crystal	space group	case	method	remark	formation energy [eV/atom]
monoclinic niobium rhenium silicide (NbReSi₄)	C2/m	-	PET-OMat-S (machine-learned potential)	-	-0.43
monoclinic aluminum indium gallium antimonide (AlInGa₂Sb₄)	Cm	-	DFT-PBEsol	-	-0.08
monoclinic lutetium vanadium sulfide (LuVS₆)	Pm	two-dimensional structure, 1 layer	vdW-DF-cx	doubtful: it includes the strain energy of another functional's geometry	-0.98
monoclinic Al₃In₂P₃Sb₂	Cm	-	DFT (r2SCAN)	-	-0.39
orthorhombic intermetallic TiAl₂	Cmmm	-	MACE-MPA-0 (machine-learned potential)	-	-0.43
rhombohedral titanium bismuth ruthenium oxide (TiBiRu₂O₆)	R3	-	DFT (r2SCAN)	doubtful: it includes the strain energy of another functional's geometry	-1.58
Cu3Ni	Pm-3m	-	MACE-MPA-0 (machine-learned potential)	-	0.01
trigonal intermetallic KRbHg₇	P3m1	-	MACE-MPA-0 (machine-learned potential)	-	-0.22
orthorhombic zirconium vanadium phosphide (ZrVP)	Pnma	-	revPBE	doubtful: it includes the strain energy of another functional's geometry	-1.10
Hf3ZrSe8	P2/m	-	PBE+D3(BJ)	-	-1.34
orthorhombic IrSbS	Pmn2₁	-	DFT-PBE	doubtful: it includes the strain energy of another functional's geometry	-0.41
hexagonal Al₃GaPN₃	P6₃mc	-	DFT-PBEsol	doubtful: it includes the strain energy of another functional's geometry	-1.02